DFT results

LuPaO4 (P4/mmm), temperature: 300 by r2SCAN => lattice thermal conductivity in its best direction at 300 K by the Boltzmann equation in r2SCAN 11.11 W/(m K), mean lattice thermal conductivity with one isotope of each element at 300 K by the Boltzmann equation in r2SCAN 10.60 W/(m K), share of the heat-carrying phonons' scattering that is by four-phonon collisions at 300 K by the Boltzmann equation in r2SCAN 4.1 %, free path beyond which half of the heat is carried at 300 K by the Boltzmann equation in r2SCAN 9.1 nm, lattice thermal conductivity along a at 300 K by the Boltzmann equation in r2SCAN 11.11 W/(m K), lattice thermal conductivity along b at 300 K by the Boltzmann equation in r2SCAN 11.11 W/(m K)
MnMgF<sub>4</sub> (Cmmm) by r2SCAN+U => volume 12.0 Å³ per atom
HfSc<sub>2</sub>B<sub>4</sub>N (R-3m) by r2SCAN => shear modulus 206 GPa, Young's modulus 469 GPa
Hf<sub>2</sub>PbBaGe<sub>3</sub>O<sub>12</sub> (P2<sub>1</sub>2<sub>1</sub>2<sub>1</sub>), temperature: 300 by r2SCAN => share of the heat-carrying phonons' scattering that is by four-phonon collisions at 300 K by the Boltzmann equation in r2SCAN 19.4 %, free path beyond which half of the heat is carried at 300 K by the Boltzmann equation in r2SCAN 10.6 nm
Po<sub>2</sub>Te<sub>3</sub> (P3m1) by r2SCAN+rVV10 => formation energy -0.01 eV per atom
WCs<sub>3</sub>O<sub>3</sub>N (P2<sub>1</sub>2<sub>1</sub>2<sub>1</sub>) by HSE06 => calculated least direct gap 4.34 eV
Co<sub>2</sub>CaO<sub>4</sub> (P2/m) by r2SCAN => electronic permittivity by r2SCAN 6.01
Ag8BrCl (Amm2), (001) surface by r2SCAN => surface energy 0.04 J/m²
CdGe<sub>7</sub>P<sub>2</sub> (I-4m2) by r2SCAN+rVV10 => shear modulus 44 GPa, Young's modulus 110 GPa
GaTlCs<sub>6</sub>Sb<sub>4</sub> (P2<sub>1</sub>/m) by r2SCAN, harmonic => lowest optical phonon at Γ (negative if imaginary) by r2SCAN 17 cm⁻¹, highest phonon at Γ without the LO shift by r2SCAN 236 cm⁻¹, lowest phonon among the waves that double the cell (negative if imaginary) by r2SCAN 9 cm⁻¹, most imaginary phonon (negative, or 0 if there is none) by r2SCAN 0 cm⁻¹, top of the phonon spectrum by r2SCAN 243 cm⁻¹, mean phonon frequency by r2SCAN 66 cm⁻¹
MgSi<sub>10</sub>C<sub>10</sub> (R3m), temperature: 300 by r2SCAN => lattice thermal conductivity along c at 300 K by the Boltzmann equation in r2SCAN 47.85 W/(m K)
AlZnPt<sub>2</sub>GeSi (Pnma) by r2SCAN => net magnetic moment 0.00 μB per atom